reaction Ru(dmbd)(CO)3* → Ru(CH3C(CH)C(CH2)CH3)(CO)3* + H* on Ru(10-15), dmbd: 2,3-dimethylbutadiene by optB88-vdW//rev-vdW-DF2 (remark: the same calculation in rev-vdW-DF2 missed its lab check; it probably has a faster way to split) → barrier height from the adsorbed reactant to the transition state 1.22 eV, energy of the activated complex relative to the reactant in the gas phase -2.62 eV
a Ru vacancy in a stack of amorphous HfO2 between Ru(0001) electrodes, in the electrode's outer plane at interface 1, at a site bonded to 1 Hf + 9 Ru, 10.5×10¹³ per cm² by HSE06 (remark: one site in one model; run without spin; only its sign was checked against measurements) → electron injection barrier shift (positive = EWF increase) -0.11 eV
gas-phase formation of MoHF5 and Al(CH3)2F from MoF6 and AlH(CH3)2 via ligand exchange by transition-state theory with Eckart tunneling on PBE0-D3(BJ)//ωB97X-D3(BJ) (remark: not checked against measurements; overstated, as the saddle lies below the reactants; the pair may be trapped as a complex) → base-10 logarithm of the limiting high-pressure rate constant k∞ in cm³ molecule⁻¹ s⁻¹ at 100 °C -13.6, base-10 logarithm of the limiting high-pressure rate constant k∞ in cm³ molecule⁻¹ s⁻¹ at 200 °C -13.7, base-10 logarithm of the limiting high-pressure rate constant k∞ in cm³ molecule⁻¹ s⁻¹ at 300 °C -13.7, base-10 logarithm of the limiting high-pressure rate constant k∞ in cm³ molecule⁻¹ s⁻¹ at 400 °C -13.7
4H-SiC, Zn on the Si site, in its lowest form at each charge by r2SCAN (remark: not checked against measurements) → relaxation volume for q = -1, EF at the VBM 5.0 Å^3, relaxation volume of the defect with charge -1, electron chemical potential at the CBM 4.6 Å^3, strain derivative of the defect formation energy, dE_f/dε, for biaxial tension in the (001) plane, q = -1, EF at the VBM -67 meV/%, strain derivative of the defect formation energy for uniaxial stress along [100] (tensile strain positive), charge state -1, EF at the VBM, minimum over defect orientations -67 meV/%, maximum strain derivative of the defect formation energy over orientations, uniaxial tension along [100], charge state -1, Fermi level at the VBM -7 meV/%